DFT results

Zr2MoPd (P4/mmm), on the lattice of Ta2MoPd by MS2 -> mean density of states in a window of roughly ±0.2 eV centred on EF 0.574 states/eV per atom, mean Fermi velocity ⟨vF⟩ 3.648 10⁵ m/s
1T-VS2, +1.12% shear strain between [11-20] and [0001] by r²SCAN+D3(BJ) -> mean density of states in a window of roughly ±0.2 eV centred on EF 0.329 states/eV per atom, mean Fermi velocity ⟨vF⟩ 1.523 10⁵ m/s, degree of spin polarisation around EF 67.99 %, highest spin moment of any atom 1.089 μB, E_strained − E_unstrained 0.132 meV atom⁻¹, shear stress 0.220 GPa
1T-NbSe2 (P-3m1), at 8 GPa by r²SCAN+D3(BJ) -> mean density of states in a window of roughly ±0.2 eV centred on EF 0.493 states/eV per atom, mean Fermi velocity ⟨vF⟩ 5.571 10⁵ m/s
W2RuNi (I4/mmm), on the lattice of W2RuPt by GGA-PBEsol -> mean density of states in a window of roughly ±0.2 eV centred on EF 0.531 states/eV per atom, mean Fermi velocity ⟨vF⟩ 5.774 10⁵ m/s, highest spin moment of any atom 0.000 μB, intraband plasma frequency ωp (isotropic average) 5.908 eV, Drude plasma frequency for light polarized in the basal plane 6.162 eV, intraband plasma energy for polarisation parallel to the c axis 5.363 eV
ScSbSe (P4/nmm), +4.5% uniaxial strain along [001] by r²SCAN -> mean density of states in a window of roughly ±0.2 eV centred on EF 0.419 states/eV per atom, uniaxial stress σ (positive in tension) 3.831 GPa
TaNbTi (Imma) by GGA-PBEsol -> mean density of states in a window of roughly ±0.2 eV centred on EF 1.349 states/eV per atom, modulus of rigidity (Hill average) 41.19 GPa, Hill Young's modulus EH 114.3 GPa, Poisson's ratio (Hill) 0.387, longitudinal wave velocity of the polycrystalline aggregate 4.655 km s⁻¹, aggregate shear-wave velocity VS 1.999 km s⁻¹
AuSn (P2_1/m) by AM05 -> mean density of states in a window of roughly ±0.2 eV centred on EF 0.431 states/eV per atom, mean Fermi velocity ⟨vF⟩ 9.959 10⁵ m/s
YScCu2Ga2 (P-3m1) by HSEsol -> mean density of states in a window of roughly ±0.2 eV centred on EF 0.313 states/eV per atom, modulus of rigidity (Hill average) 67.72 GPa, Hill Young's modulus EH 164.8 GPa, C11 224.2 GPa, C12 62.56 GPa, C13 37.32 GPa
L12 Ni3In, +2% uniaxial strain along [110], other dimensions held by GGA-PBEsol -> mean density of states in a window of roughly ±0.2 eV centred on EF 1.049 states/eV per atom, mean Fermi velocity ⟨vF⟩ 2.268 10⁵ m/s, degree of spin polarisation around EF -47.79 %, highest spin moment of any atom 0.257 μB, E_strained − E_unstrained 4.398 meV atom⁻¹, uniaxial stress σ (positive in tension) 5.426 GPa
Nb4C3 (R3m) by DFT-LDA -> mean density of states in a window of roughly ±0.2 eV centred on EF 0.456 states/eV per atom
TiAuAl (Immm) by GGA-PBEsol -> mean density of states in a window of roughly ±0.2 eV centred on EF 0.855 states/eV per atom, energy per atom referenced to the F-43m structure -55.29 meV atom⁻¹
TiOsCoGa (F-43m), on the lattice of TiFeCoGa by DFT-LDA -> mean density of states in a window of roughly ±0.2 eV centred on EF 0.194 states/eV per atom, mean Fermi velocity ⟨vF⟩ 2.446 10⁵ m/s, highest spin moment of any atom 0.000 μB
Ti2MoRu (P4/mmm) by WC -> mean density of states in a window of roughly ±0.2 eV centred on EF 0.814 states/eV per atom, mean Fermi velocity ⟨vF⟩ 4.766 10⁵ m/s
BaPt3 (R-3m), -4.5% uniaxial strain along [11-20] by r²SCAN+SOC -> mean density of states in a window of roughly ±0.2 eV centred on EF 0.499 states/eV per atom, mean Fermi velocity ⟨vF⟩ 4.804 10⁵ m/s, E_strained − E_unstrained 37.66 meV atom⁻¹, uniaxial stress σ (positive in tension) -10.63 GPa
CaIrAg (Imma) by GGA-PBEsol -> mean density of states in a window of roughly ±0.2 eV centred on EF 0.809 states/eV per atom, modulus of rigidity (Hill average) 46.34 GPa, Hill Young's modulus EH 123.0 GPa, intraband plasma frequency ωp (isotropic average) 3.660 eV, product of resistivity and electron mean free path, averaged over directions 14.31 10⁻¹⁶ Ω m², Poisson's ratio (Hill) 0.327
In2Al3N4Sb (R3m) by GGA-PBEsol -> mean density of states in a window of roughly ±0.2 eV centred on EF 0.112 states/eV per atom